Compound	Space group	Case	Method	Result
Li₂ThTl₂S₄	C2/m	neutral Tl vacancy, 36-atom cell, from the pure elements	r2SCAN	formation enthalpy 2.02 eV
NiPd₃Si₄	I4mm	-	SevenNet-0 (machine-learned potential)	cell volume per atom 13.7 Å3/atom